First-principles data

## WAs₂S₂ (Pc), hydrogen interstitial
r2SCAN+rVV10, against HSE06's band edges results
defect's donor level, below the conduction-band bottom: 0.57 eV
defect's acceptor level, above the valence-band top: 0.67 eV
defect's deepest level, from the nearer band edge: 0.57 eV
formation energy of interstitial H⁺ at the valence-band top: 1.04 eV

## La₂SnSb₂Se₃ (P4/nmm)
GGA-PBEsol results
formation energy: -1.3 eV per atom

## NaTcO2 (R-3m)
r2SCAN meta-GGA results
bulk modulus: 135 GPa

## Ba₂AlNbO₆(213̄0) surface (P6₃mc)
r2SCAN meta-GGA results
surface energy: 1.0 J/m²

## NaIn3Se3 (Pnnm)
r2SCAN+rVV10 results
binding energy of a hydrogen-like donor: 13.6 meV
orbital radius of a hydrogen-like donor: 29.5 Å
static permittivity that screens a point charge: 17.8

## AgCu₃I₄ (R3m)
HSE06 hybrid DFT results
calculated least direct gap: 2.47 eV

## AlV₂O₆(OH) (Cmmm)
r2SCAN meta-GGA results
hole self-trapping energy: 0.83 eV
depth of the self-trapped hole's level: 1.89 eV
depth of the level of a hole self-trapped on O: 1.89 eV

## Ti₂MoN₃ (P3̄m1)
r2SCAN meta-GGA results
bulk modulus: 315 GPa

## Ni7Pt (Fm-3m)
r2SCAN meta-GGA results
volume: 11 Å³ per atom

## Ag₄TeO₅ (C2/c)
an optimally tuned hybrid with spin-orbit coupling results
calculated band gap: 1.9 eV

## Nb2Ag2Hg7Pb5S4 (P-3m1), (0001) surface
r2SCAN meta-GGA results
surface energy: 0.3 J/m²

## Lu₅Pd₂Au (P4/ncc)
r2SCAN meta-GGA results
shear modulus: 18 GPa
Young's modulus: 51 GPa